First-principles data

## GeAs (space group P6_3/mmc)
r²SCAN results
magnetic moment: 0.0 Bohr magnetons per atom